Computed values

DFT (PBEsol) predicts that indium-doped HfO2 in the polar Pca2_1 phase, In on 6.25% of cation sites with compensating V_O on 1.56% of O sites ((001) thin film under +2% biaxial strain, one quasirandom Hf30In2O63 supercell) (remark: not checked against measurements) has a calculated band gap (counting any defect levels) of 3.5 eV.

DFT (PBEsol) predicts that rocksalt-structured AlN with 12.5% of its cation sites taken by Mg and 12.5% by Sn (stress-free, Al36Mg6Sn6N48 SQS supercell, one configuration) (remark: the same calculation in HSE06 missed its lab check) has a calculated band gap (counting any defect levels) of 2.9 eV.

DFT (LDA) predicts that B-doped layered hexagonal Al0.67Sc0.33N (16.7% of cation sites, layers held flat) (in-plane lattice fixed to that of wurtzite (0001) at -3% biaxial strain, one Al24Sc16B8N48 special quasirandom structure) (remark: the same calculation in HSE06 missed its lab check) has a calculated band gap (counting any defect levels) of 2.2 eV.

HSE06 on r²SCAN+rVV10 geometries predicts that the P21/c monoclinic phase of ZrO2 with Te dopants occupying 12.5% of cation sites (stress-free, Zr28Te4O64 SQS supercell, one configuration) (remark: not checked against measurements) has a calculated band gap (counting any defect levels) of 3.9 eV.

HSE06 on r²SCAN+rVV10 geometries predicts that wurtzite GaN with Zn on 4.17% of the cation sites and Zr on 4.17% of the cation sites (stress-free, one quasi-random Ga44Zn2Zr2N48 cell, lowest unconstrained path found for polarization reversal in 48 formula units) has a calculated band gap (at the transition state) of 2.9 eV.

HSE06 on r²SCAN+rVV10 geometries gives polar orthorhombic (Pca21) Hf0.5Zr0.5O2 with C on 3.12% of the cation sites (stress-free, one quasi-random Zr16Hf15CO64 cell, lowest unconstrained path found for polarization reversal in 32 formula units) a calculated band gap (at the transition state) of 5.8 eV.

DFT (LDA) predicts that monoclinic (P21/c) HfO2 with Ca on 6.25% of the cation sites and compensating vacancies on 3.12% of the O sites (clamped to the polar phase's (001) plane at +2% biaxial strain, in its own lowest orientation, one quasi-random Hf30Ca2O62 cell) (remark: not checked against measurements) has a calculated band gap (counting any defect levels) of 3.5 eV.

DFT (PBEsol) predicts that gallium-doped Hf0.5Zr0.5O2 in the polar Pca2_1 phase, Ga on 6.25% of cation sites with compensating V_O on 1.56% of O sites ((111) thin film under +2% biaxial strain, one quasirandom Hf15Zr15Ga2O63 supercell) (remark: not checked against measurements) has a calculated band gap (counting any defect levels) of 3.5 eV.